Calculated properties

## orthorhombic Sr₂RhPtSn₄ (Amm2)
DFT (r2SCAN) results
mean interband ε2 from 800 to 2500 nm: 23

## Pt5AlP (P4/mmm)
DFT (r2SCAN) results
mean interband ε2 from 800 to 2500 nm: 25

## orthorhombic VNiB (Cmcm)
DFT (r2SCAN) results
mean interband ε2 from 800 to 2500 nm: 49

## orthorhombic IrSn₂ (Cmce)
DFT (r2SCAN) results
mean interband ε2 from 800 to 2500 nm: 27